[transition-state theory on RPBE with PBEsol's prefactor] Ni monomer on Mo(100) (remark: the same calculation in r2SCAN+rVV10 missed its lab check on barriers): jump rate per path along the easiest diffusion direction at 25 °C = 7.2e-06 s⁻¹, jump rate per path along the easiest diffusion direction at 100 °C = 0.026 s⁻¹, jump rate per path along the easiest diffusion direction at 250 °C = 300 s⁻¹, jump rate per path along the easiest diffusion direction at 400 °C = 53000 s⁻¹
[transition-state theory on RPBE with r2SCAN+rVV10's prefactor] P monomer on Ir(100) (remark: the same calculation in r2SCAN+rVV10 missed its lab check on barriers): jump rate per path along the easiest diffusion direction at 25 °C = 2.2e-07 s⁻¹, jump rate per path along the easiest diffusion direction at 100 °C = 0.0017 s⁻¹, jump rate per path along the easiest diffusion direction at 250 °C = 46 s⁻¹, jump rate per path along the easiest diffusion direction at 400 °C = 13000 s⁻¹
[transition-state theory on r2SCAN+rVV10] Ge monomer on Os(0001) (remark: this method missed its lab check on barriers): jump rate per path along the easiest diffusion direction at 25 °C = 3.8e+07 s⁻¹, jump rate per path along the easiest diffusion direction at 100 °C = 3.7e+08 s⁻¹, jump rate per path along the easiest diffusion direction at 250 °C = 4.9e+09 s⁻¹, jump rate per path along the easiest diffusion direction at 400 °C = 2.1e+10 s⁻¹
[transition-state theory on PBEsol with r2SCAN+rVV10's prefactor] lone Cr adatom on an octahedrally coordinated (1T) PtS₂ monolayer (remark: the same calculation in r2SCAN+rVV10 missed its lab check on barriers; a closer site of lower spin may have been missed): jump rate per path along the easiest diffusion direction at 25 °C = 1.1e+08 s⁻¹, jump rate per path along the easiest diffusion direction at 100 °C = 8.8e+08 s⁻¹, jump rate per path along the easiest diffusion direction at 250 °C = 9.2e+09 s⁻¹, jump rate per path along the easiest diffusion direction at 400 °C = 3.4e+10 s⁻¹